DFT results

Calculations on wz-Al0.67Sc0.33N with a cation-site In concentration of 2.08% (zero external stress, random alloy modelled by one Al31Sc16InN48 SQS) with r²SCAN+rVV10 yield a piezoelectrically stiffened longitudinal sound velocity along the c axis of 8.67 km/s.

With ωB97M-V without VV10//ωB97X-D3(BJ), we obtain for gaseous W(NO) (name: nitrosyltungsten) (remark: not checked against measurements; a ground state's spin is unsure; spin-contaminated) an orientationally averaged static electronic polarizability of 11.7 Å³.

Calculations on *MoCl4 → *MoCl3 + *Cl on Mo(110) predosed with silicon to 10.7 atoms nm⁻² (in-plane cell area 1.12 nm²) with harmonic transition-state theory on RPBE//rev-vdW-DF2 (remark: may be too fast, as any rise to the separated fragments isn't counted) yield a log10 kf(200 °C) in s⁻¹ of 12.8, a log10 kf(300 °C) in s⁻¹ of 12.8, a log10 kf(400 °C) in s⁻¹ of 12.8 and a log₁₀ of the surface reaction probability per collision from the gas phase at 300 °C of 0.0.

Calculations on a SrTiO3–CaTiO3 perovskite superlattice with (111) orientation (3 and 1 cation planes in turn, stress-free, space group P1, pseudocubic axes a ≤ b ≤ c, single domain at 0 K and fixed strain) with LDA (remark: the same calculation in r2SCAN+rVV10 missed its lab check; functionals disagree on how polar it is; seems to include a switch that may be irreversible; the cell is polar, so this may be a frozen ferroelectric's response; its symmetry isn't settled; omits the quantum motion that keeps real SrTiO3 non-polar) yield a dielectric constant κ normal to the layers, averaged over the field range ±1 MV/cm of 332, a polarization induced by 1 MV/cm (normal to the layers, in the stiffer sense) of 16.86 μC/cm², an energy density stored at 1 MV/cm (normal to the layers, in the stiffer sense) of 7.65 J/cm³, a polarization induced by 1 MV/cm (normal to the layers, in the softer sense) of 41.80 μC/cm² and an energy density stored at 1 MV/cm (normal to the layers, in the softer sense) of 13.04 J/cm³.

With HSE06, we obtain for a Si dangling bond (backed by two Si and one O) with added Cl near the interface of HfO2 on Si(001) (0.5 Å into the Si from interface 1, the upper (001) face of Si against HfO2) (remark: one site in one model; the site was built around H, so may be tight; a lower structure may be missing; the passivant also bonds to other atoms; not checked against measurements) an E(products) − E(reactants) for passivation by atom exchange with molecular Cl2, with εF at silicon midgap of -2.50 eV and a passivation energy with HCl, releasing 1/2 H2 (negative if exothermic, Fermi level at Si midgap) of -1.52 eV.

Calculations on NH3_ads on tungsten (110) with r²SCAN+rVV10//rev-vdW-DF2 (remark: the same calculation in rev-vdW-DF2 missed its lab check) yield an E_ads (negative if bound) of -1.33 eV.

With LDA on r²SCAN+rVV10 geometries, we obtain for a free-standing (100) slab of antipolar orthorhombic (Pbca) ZrO2 with 6 cation layers (both surfaces with 1 × (2 F in place of one O) per 27 Å² cell each, indexed to a 10.1 Å × 5.3 Å × 5.1 Å cell) (remark: not checked against measurements) a surface energy γ (mean of both faces, relative to the crystal and free HF and H2O at 0 K) of 0.42 J/m², a formation energy relative to bulk monoclinic P21/c and gas-phase HF and H2O at 0 K of 143.8 meV per cation, a relative energy of the parent bulk polymorph, referenced to bulk monoclinic P21/c of 26.4 meV per cation, a total-energy change per oxygen atom of the bare film replaced by 2 F, with uptake of HF and release of H2O (exothermic if negative) of -2.552 eV and an absolute difference in E_vac between the top and bottom surfaces of 0.00 eV.

Calculations on the gas-phase dissociative ionization e⁻ + SiMe3(NC4H8) → SiMe3 + NC4H8⁺ (rearranged) + 2 e⁻ (ligand: pyrrolidino) with ωB97M-V//ωB97X-D3(BJ) (remark: not checked against measurements) yield a thermochemical threshold at 0 K of 9.31 eV.